DFT results

r2SCAN predicts that the hafnium ruthenium antimonide Hf2Ru3Sb2 (R3m) has a 5p orbital population per Sb atom (occupied states) of 3.3 and a DOS-weighted average of E − E_VBM over occupied Sb 5p states of -4.60 eV.